At the transition-state theory on r²SCAN+rVV10 level, the reaction O-H* + O-BCl2* → (O)2BCl* + HCl (later ligand exchange; following O-H* + BCl3 → O-BCl2* + HCl; the grafted B is bonded to one O and one OH of the surface) on amorphous SiO2 with 4.1 OH/nm² (surface supercell of 1.45 nm²) (remark: this method missed its lab check on barriers; one patch of a glass that a learned potential made) shows a log10 of the rate constant of crossing the barrier in s⁻¹ (100 °C) of 6.0, a log10 of the rate constant of crossing the barrier in s⁻¹ (200 °C) of 7.5, a log10 of the rate constant of crossing the barrier in s⁻¹ (300 °C) of 8.5 and a log10 of the rate constant of crossing the barrier in s⁻¹ (400 °C) of 9.1.